{"formula": "gaseous GaMe2⁻", "case": "singlet, anion of: dimethylgallium", "xc": "ωB97X-D3(BJ)", "gallium–carbon distance (centre to ligand) [Å]": 2.093, "C–Ga–C angle [degrees]": 95}
{"formula": "wurtzite GaN with Sc on 50% of the cation sites", "case": "(0001) film at -2% biaxial strain, one quasi-random Ga24Sc24N48 cell, lowest unconstrained path found for polarization reversal in 48 formula units", "xc": "r²SCAN+rVV10", "remark": "not checked against measurements", "energy barrier for polarization reversal [meV per formula unit]": 78.6}
{"formula": "amorphous phase of InGaZnO4 (3 K/ps quench)", "case": "Zn atom (neighbours O at 1.96, 1.96, 2.00, 2.14 and 2.34 Å; nearest metal Ga at 2.80 Å; 3.02 Å from the defect) at interstitial H (charge +1; as a hydroxyl; nearest metals Zn at 2.4 Å, In at 2.7 Å, Zn at 2.9 Å, Ga at 3.0 Å and Zn at 3.0 Å)", "xc": "r²SCAN ΔSCF", "remark": "not checked against measurements; a learned potential made the glass; includes a lasting rearrangement of the glass; without the cell's charged background, about 0.2 eV higher per unit of positive charge", "Zn 2p XPS binding energy shift vs. the mean over Zn atoms in the defect-free film [eV]": -0.18}
{"formula": "CoSi", "sg": "P213", "case": "O trapped at a vacancy of Co, O next to 2 Si and 1 Co, including the vacancy's formation, O taken from H2O with release of H2, removed Co referred to the pure element", "xc": "r²SCAN+rVV10 on rescaled r²SCAN geometries", "remark": "not checked against measurements", "E_sol (no ZPE) [eV]": 3.21, "dissolution energy with r2SCAN zero-point correction [eV]": 3.00}
{"formula": "Si-terminated IrSi(011) bearing a SiF adlayer (axes b < a < c)", "case": "in-plane cell area 1.57 nm²", "xc": "rev-vdW-DF2", "Φ at 10.2 adsorbates per nm² [eV]": 6.33, "average Bader charge per adsorbate at a coverage of 10.2 nm⁻² [e]": 0.32}
{"formula": "gas-phase dissociation Mo(cod)(CO)2⁻ → Mo(cod)(CO)⁻ + CO", "case": "cod: 1,5-cyclooctadiene", "xc": "ωB97M-V//ωB97X-D3(BJ)", "remark": "not checked against measurements", "E_diss at 0 K [eV]": 1.94}
{"formula": "clean (111) surface of rhodium", "case": "C atom (bonded to H, O and 2 C) of intact adsorbed AlMe2(OiPr), 1.01 nm⁻² coverage", "xc": "r²SCAN on r²SCAN+rVV10 geometries", "remark": "partly dissociated, with a bond stretched by over 18%; at best metastable, as a reacted form is lower", "Q_Bader of C (ground state) [e]": 0.52, "QTAIM charge of C in the presence of the core hole, including the hole's charge [e]": -0.57, "number of electrons gained by the adsorbate on core-hole formation from Bader analysis, which overestimates the charge transfer": 0.48}
{"formula": "H/Ge(001)-(2×1)", "case": "reaction SiCl2(g) + H* → SiHCl2* (insertion in a surface bond) at a surface Ge atom, A = 2.56 nm² per surface cell", "xc": "transition-state theory on ωB97M-V//r²SCAN+rVV10", "remark": "not checked against measurements", "log10 of the reaction rate per free site in s⁻¹ from the gas at 1 Torr and 300 °C": -1.4, "log10 of the reaction rate per free site in s⁻¹ from the gas at 1 Torr and 400 °C": -1.0, "log10 of the reaction rate per free site in s⁻¹ from the gas at 1 Torr and 500 °C": -0.6, "log10 of the rate constant in s⁻¹ from the adsorbed state at 300 °C": 5.4, "log10 of the rate constant in s⁻¹ from the adsorbed state at 400 °C": 6.5, "log10 of the rate constant in s⁻¹ from the adsorbed state at 500 °C": 7.3}